Task: estimate the BEEF-vdW result for InZn$_3$GaSe$_6$ (R3m) (remark: without LO-TO splitting).
Answer: top zone-centre optical mode 246 1/cm

Q: What does r2SCAN meta-GGA give for Y2Ni2CSi2 (C2/m) (at 1.5 GPa) (remark: doubtful: two programs disagree under PBEsol; without LO-TO splitting)?
A: The top zone-centre optical mode is 806 1/cm.

Q: What does PET-OMat-S (machine-learned potential) give for Pd5AgSi (P4/mmm) (remark: without LO-TO splitting)?
A: The top zone-centre optical mode is 325 1/cm.

Task: estimate the DFT (PBEsol) result for ScIr$_2$NiB (P4/mmm) (remark: without LO-TO splitting).
Answer: top zone-centre optical mode 660 1/cm